First-principles data

diamond cubic elemental silicon in Fd-3m, no. 227, F–Se complex (F$_\text{i}$–Se$_\text{Si}$), charge state 0, C1 symmetry, close to Cs / r2SCAN meta-GGA / bond length F-Si (at the defect, 64-site cell, one k-point) 1.622 Å / net spin moment 1 μB